Calculated properties

When the O-S interstitial pair in tetragonal Al2Cu (#140) (θ phase structure, 96-site supercell, 2.84 Å apart, sharing 2 host neighbours, O beside 4 Al, S beside 4 Al) is calculated with RPBE on rescaled r2SCAN geometries (remark: not checked against measurements; the lone S has another site of nearly the same energy; may not be converged with the k-mesh), the binding energy Eb (positive values indicate an attractive interaction) is 0.099 eV. We ran r²SCAN on an In atom (bonded to 5 O; 2.57 Å from the defect) at interstitial H (charge -1; as a hydroxyl; nearest metals Ga at 2.5 Å, In at 2.6 Å, In at 2.7 Å, Zn at 2.8 Å and In at 2.8 Å) in amorphous 3:1:1 indium-gallium-zinc oxide (remark: not checked against measurements; a learned potential made the glass; it may ionize in a larger cell; metals trap two of the electrons, and in HSE06 such forms are almost never as stable as charge +1; without the cell's charged background, about 0.2 eV higher per unit of positive charge; with the core hole its sign may differ) and found that its In 1s binding energy shift without final-state effects, relative to the In average in the defect-free film is 0.36 eV and its initial-state In 1s core-level binding energy shift relative to the same atom in the defect-free structure is -0.02 eV. We ran TASK on a near-interface V_O plus Cl for Al2O3 on As-terminated In0.5Ga0.5As(001) (1.0 Å into the amorphous Al2O3 from interface 1, the upper As-terminated (001) face of In0.5Ga0.5As against Al2O3) (remark: one site in one model; a metastable level in HSE06; the defect moves or rebonds away from this site; includes a wider rearrangement of the stack; the same calculation in HSE06 missed its lab check) and found that its Fermi level position above the In0.5Ga0.5As VBM where the stable charge state changes between 0 and -1 is 0.45 eV. When a potassium atom occupying a gallium lattice site (K_Ga) in monoclinic Ga2O3 (charge -1, spin 1/2, on the Ga site with 6 O at a mean 2.00 Å, about C1 symmetry, nucleus: Ga with 4 O at 1.81 to 1.91 Å, 1.91 Å from the atom with the most spin) is calculated with r2SCAN on HSE06 geometries (remark: this charge is never the stable one), the CQ(⁶⁹Ga) is 25.4 MHz and the spin density integrated over the atom's Voronoi cell is -0.005 electrons. When an ordered monolayer of the carboxylic acid C12H24O2 (R-COOH → RCOO* + H*, R = undecyl, H* on a surface anion) on (-111) face of bare monoclinic ZrO2 (2.25 molecules per nm², 1 per cell) is calculated with BEEF-vdW on rev-vdW-DF2 geometries (remark: this kind of calculation missed its lab check; such changes were mostly too negative), the vacuum level shift ΔE_vac on coating, excluding band bending is -1.07 eV. We ran r2SCAN+rVV10 on the reaction In-O + HBr → In-Br + H-O of one molecule with one In-O bond in amorphous In2O3 (at one 2.23 Å bond picked as typical, with the attacked In bonded to 6 O, and the leaving O to 4 In at angles of 101°, 103° and 114° to the bond, in the product) (remark: a learned potential made the glass; other bonds change too; the molecule falls apart with no barrier; the attacked bond doesn't fully break; the gap nearly closes, so one determinant may be unreliable) and found that its In(attacked)–O(leaving) distance is 2.23 angstrom, its In–Br_mol distance at the attacked In is 2.85 angstrom, its separation between the incoming molecule's Br and the transferred H is 3.99 angstrom and its interatomic distance between the departing O and the migrating H is 1.02 angstrom. When an O atom (bonded to 1 Si at 1.86 Å, 2 Hf at 2.19 to 2.43 Å and 2 Ti at 2.42 to 2.43 Å; bonded to the added Si; 1.3 Å outside the electrode's outer plane that the polarization points towards) at Si on Ti's site (in the electrode's outer plane that the polarization points towards) in a stack of orthorhombic Hf0.5Zr0.5O2 thin film between (111)-oriented TiN electrodes, with 5.6 additional oxygen atoms per square nanometer is calculated with r²SCAN (remark: one small model of the interface; the oxide has a head-to-head domain wall), the Bader atomic charge QB(O) in the electronic ground state is -1.53 e. When the reaction Ir(cod)(Cp)* + O* → Ir(cyclo[CCHCHCHCH])(cod)* + OH* on Ir(100) (cod: 1,5-cyclooctadiene) is calculated with harmonic transition-state theory on optB88-vdW//rev-vdW-DF2 (remark: the same calculation in rev-vdW-DF2 missed its lab check on barriers; a lower minimum lies just before the saddle), the log10 of the site-normalized forward rate constant in s⁻¹ at unit coverages, 200 °C is 8.7, the log10 of the site-normalized forward rate constant in s⁻¹ at unit coverages, 300 °C is 9.4 and the log10 of the site-normalized forward rate constant in s⁻¹ at unit coverages, 400 °C is 9.8.